* tetragonal WGe₂ in I4/mmm, neutral tungsten-on-germanium antisite (W_Ge), 27 atoms/cell: LDA density of states within about 0.4 eV of the Fermi energy 0.345 states/eV per atom
* monoclinic MoAg in P2₁/m: PBE density of states within about 0.4 eV of the Fermi energy 0.564 states/eV per atom
* trigonal InGaPSb in P3m1: PBEsol density of states within about 0.4 eV of the Fermi energy 0.183 states/eV per atom
* orthorhombic Hf₃ZrC₂N₂ in Pmm2, oxygen dopant on a nitrogen site (O_N) (next to 6 Hf), 25% O substitution: MS2 density of states within about 0.4 eV of the Fermi energy 0.215 states/eV per atom
* monoclinic Ti₂HfCN₂ in C2: PBE density of states within about 0.4 eV of the Fermi energy 0.357 states/eV per atom
* B2 FeCo in Pm-3m: r2SCAN (remark: doubtful) density of states within about 0.4 eV of the Fermi energy 0.366 states/eV per atom, degree of spin polarisation around EF -28.74 %
* rhombohedral BiRuO₃ in R3c, tin dopant on a bismuth site (Sn_Bi), 1-in-6 replacement: r2SCAN (remark: doubtful) density of states within about 0.4 eV of the Fermi energy 0.557 states/eV per atom
* WMoIrCo2Cu3 in Pm: vdW-DF-cx density of states within about 0.4 eV of the Fermi energy 0.880 states/eV per atom
* monoclinic Ni₃Cu in C2/m: LAK density of states within about 0.4 eV of the Fermi energy 0.904 states/eV per atom, degree of spin polarisation around EF -69.76 %, highest spin magnetic moment among all atomic sites 0.843 Bohr magnetons
* hexagonal Y₃Ag₃PbSi₂ in P-6: PBE (remark: doubtful: the average over energy may be far from the value at the Fermi level itself, and can even change the other way) density of states within about 0.4 eV of the Fermi energy 0.238 states/eV per atom
* YRu2Si2 in I4/mmm, Hf substituting for Y, 1 in 5: LAK density of states within about 0.4 eV of the Fermi energy 0.436 states/eV per atom
* W2Si3C5 in R3m, In substituting for Si (site 2 of 3), 1 in 12: PBEsol density of states within about 0.4 eV of the Fermi energy 0.302 states/eV per atom